Calculated properties

compound & symmetry & system & functional & result & experimental value \\
\hline
InSn$_{2}$I$_{5}$ & I4/mcm, tetragonal & - & PBEsol, on the structure from r2SCAN+rVV10, of the electrons alone & refractive index in PBEsol 2.983; birefringence in PBEsol 0.275 & - \\
MgBe$_{2}$Cl$_{6}$ & C2, monoclinic & - & r2SCAN+rVV10 & volume 22.2 Å³/atom & - \\
CaH2 & P4/nmm & - & r²SCAN & magnetic moment 0.00 μB/atom & - \\
ScTeI & Pmmn, orthorhombic & - & G0W0@r2SCAN (with r2SCAN's spin-orbit coupling added) & computed least direct gap by G0W0 with spin-orbit coupling 1.75 eV; computed excess of the least direct gap over the band gap by G0W0 with spin-orbit coupling 0.03 eV & - \\
LuAgSe$_{2}$ & P$\bar{4}$2$_{1}$m, tetragonal & - & r2SCAN, averaged at 300 K & mean hole mass 0.56 mₑ & - \\
Mg$_{2}$RhSb & Fm$\bar{3}$m, cubic & - & r²SCAN & volume 18.3 Å³/atom & - \\
KCuO & Cmcm, orthorhombic & - & HSE06 & computed band gap 2.47 eV & - \\
Li$_{2}$AgF$_{3}$ & P$\bar{3}$m1, trigonal & - & HSE06 & computed least direct gap 4.32 eV & - \\
selenium dioxide (SeO$_{2}$) & Ama2, orthorhombic & - & r2SCAN+rVV10 & density 4.42 g/cm³; energy above competing phases 7 meV/atom; cohesive energy 3.55 eV/atom & SeO2 (selenolite, tetragonal, P42/mbc): density = 4.161 g/cm³ (299 K, X-ray diffraction) \\
Al$_{2}$TeSe$_{4}$ & I4/m, tetragonal & - & HSE06 & computed least direct gap 2.58 eV & - \\
WSb$_{2}$O$_{6}$ & P2$_{1}$/c, monoclinic & - & r2SCAN+rVV10 & lowest optical vibration at Γ -195 cm⁻¹; highest vibration at Γ, with the longitudinal shift 969 cm⁻¹ & - \\
ScMo$_{3}$B$_{4}$ & Pmm2, orthorhombic & - & r2SCAN with the coupling to phonons & Sommerfeld coefficient γ in r2SCAN 6.03 mJ/(mol K²) & - \\
RbBiSbF7 & P21 & - & HSE06 & computed least direct gap 5.81 eV; computed band gap with spin-orbit coupling 4.94 eV & - \\
MgTiH$_{4}$ & R$\bar{3}$m, rhombohedral & - & r²SCAN & formation energy -0.37 eV/atom & - \\
TlGa(BO3)2 & P312 & - & r²SCAN & computed band gap 1.93 eV & - \\
Y$_{2}$MgNi$_{2}$ & Cmmm, orthorhombic & - & PBE & lowest plasma frequency of any direction 3.41 eV; highest plasma frequency of any direction 4.16 eV; root-mean-square Fermi velocity 3.76 10⁵ m/s; resistivity times mean free path 14.4 10⁻¹⁶ Ω m²; resistivity times mean free path, along the best axis 11.8 10⁻¹⁶ Ω m²; resistivity times mean free path, along the worst axis 16.7 10⁻¹⁶ Ω m² & - \\
Zr5Ti9S28 & P2/m & - & r2SCAN+rVV10 & static dielectric constant 78.0 & - \\
SrMg$_{4}$Sb$_{2}$Te$_{2}$ & R$\bar{3}$m, rhombohedral & - & r2SCAN+rVV10 & electron effective mass 0.38 m_e & - \\
ThFe$_{2}$Si$_{2}$ & I4/mmm, tetragonal & - & r²SCAN & largest atomic moment 2.31 μB; magnetisation 0.00 T; size of the spin polarisation at Fermi level 0.0 %; lead of parallel spins over the best other order -43 meV per magnetic atom & - \\
LuIn$_{4}$P$_{5}$S$_{20}$ & C2, monoclinic & - & r2SCAN+rVV10 & formation energy -0.59 eV/atom & - \\
MgHfN$_{2}$ & I4$_{1}$/amd, tetragonal & - & HSE06 & computed least direct gap 1.78 eV & - \\
CaRhSi$_{2}$ & Cmcm, orthorhombic & - & PBEsol & magnetic moment 0.00 μB/atom & - \\
Y2RuIn & P4/mmm & - & r²SCAN & magnetic moment 0.00 μB/atom & - \\
potassium oxide (K$_{2}$O) & P$\bar{3}$m1, trigonal & - & HSE06 & computed least direct gap 2.52 eV & - \\
MnAl$_{2}$ & I4/mmm, tetragonal & - & r²SCAN & density 4.19 g/cm³; energy above competing phases 63 meV/atom; states at Fermi level 0.35 per eV per atom & - \\
CrB-type scandium monosilicide & - & - & r²SCAN & formation energy -0.87 eV/atom & - \\
LiYSe$_{2}$ & R$\bar{3}$m, rhombohedral & - & r2SCAN+rVV10 & density 4.62 g/cm³; energy above competing phases -60 meV/atom; cohesive energy 4.81 eV/atom & - \\
Ti$_{2}$CSb$_{2}$ & R$\bar{3}$m, rhombohedral & - & r2SCAN+rVV10 & computed band gap 0.00 eV & - \\
La2ZnO2Te2 & P-4m2 & temperature: 300, grain: 20 & Boltzmann equation in PET-MAD, on a structure that the potential relaxed and DFT didn't & mean lattice thermal conductivity at 300 K by the Boltzmann equation in a learned potential 4.59 W/(m K); lattice thermal conductivity in its best direction at 300 K by the Boltzmann equation in a learned potential 5.56 W/(m K); lattice thermal conductivity in its worst direction at 300 K by the Boltzmann equation in a learned potential 2.64 W/(m K); ratio of the best direction's lattice thermal conductivity to the worst's at 300 K by the Boltzmann equation in a learned potential 2.11; mean lattice thermal conductivity with one isotope of each element at 300 K by the Boltzmann equation in a learned potential 4.64 W/(m K); mean width of the phonons, as a share of their frequency, at 300 K by the Boltzmann equation in a learned potential 1.8 % & - \\
Li$_{2}$ZnSi & P6$_{3}$/mmc, hexagonal & - & r2SCAN+rVV10, from the Fermi surface & mean plasma frequency 3.02 eV & - \\
LiAu3 & Pm-3m & - & r²SCAN & magnetic moment 0.00 μB/atom & - \\
TiGeF6 & R-3 & - & r2SCAN+rVV10 & formation energy -3.07 eV/atom & - \\